rhombohedral Mg₂Ni₃O₈ (space group R3̄m), (011̄2)-oriented surface, no spin by r²SCAN+U => surface energy 1.4 J/m2
orthorhombic Rh₂TeO₆ (space group Pnnm), (103)-oriented surface by r²SCAN+U => surface energy 1.4 J/m2
tetragonal CaPd₂O₄ (space group I4₁/a), (101)-oriented surface by DFT-r2SCAN => surface energy 1.2 J/m2
Bi3Se4Br (space group C2/m), (001) surface by r²SCAN+rVV10 => surface energy 0.3 J/m2
tetragonal CaSn₄Te₅ (space group I4/mmm), (001)-oriented surface by r²SCAN+rVV10 => surface energy 0.3 J/m2
rhombohedral NaCu₄Sb₂ (space group R3̄m), (0001)-oriented surface by r²SCAN+rVV10 => surface energy 0.5 J/m2
tetragonal Ba₈AuBi₅ (space group I4̄), (101)-oriented surface by r²SCAN+rVV10 (remark: may be polar) => surface energy 0.7 J/m2
Cr3Si-type V₃Pt, (210)-oriented surface by DFT-r2SCAN => surface energy 2.7 J/m2
ZrGe2 (space group Cmcm), (010) surface by DFT-PBEsol => surface energy 1.5 J/m2
orthorhombic TaAl₂ (space group Pnma), (013)-oriented surface by DFT-r2SCAN => surface energy 1.6 J/m2
ThNbSi3 (space group P63/mmc), (21-30) surface by DFT-r2SCAN => surface energy 1.7 J/m2
Sr2CuSi3 (space group Fmmm), (010) surface by DFT-r2SCAN => surface energy 1.2 J/m2
B2 CoGa, (110)-oriented surface by DFT-r2SCAN => surface energy 1.6 J/m2
tetragonal Ta₂Si (space group I4/mcm), (111)-oriented surface by DFT-r2SCAN => surface energy 2.8 J/m2
YGeTe4 (space group Cmc21), (041) surface by r²SCAN+rVV10 => surface energy 0.2 J/m2
hexagonal K₆PbSe₄ (space group P6₃mc), (112̄0)-oriented surface by DFT-r2SCAN => surface energy 0.2 J/m2
rhombohedral Fe₇Pt₆ (space group R3̄m), (011̄5)-oriented surface by DFT-r2SCAN => surface energy 2.1 J/m2
Ba5YO6 (space group C2/m), (10-1) surface by r²SCAN+rVV10 => surface energy 0.6 J/m2
LiAcBi (space group P-6m2), (11-22) surface by r²SCAN+rVV10 => surface energy 0.9 J/m2
orthorhombic Ag₂HgSI₂ (space group Cmc2₁), (010)-oriented surface by r²SCAN+rVV10 (remark: perhaps lowered by a distortion) => surface energy 0.3 J/m2
Cd2GeSiAs4 (space group I-4), (116) surface by r²SCAN+rVV10 => surface energy 0.8 J/m2
orthorhombic Ba₃TeO₄Br₂ (space group Amm2), (110)-oriented surface by DFT-r2SCAN => surface energy 0.6 J/m2
DyFe2B2 (space group Fddd), (100) surface by DFT-r2SCAN => surface energy 2.1 J/m2
L12 VPt₃, (111)-oriented surface by DFT-r2SCAN => surface energy 1.9 J/m2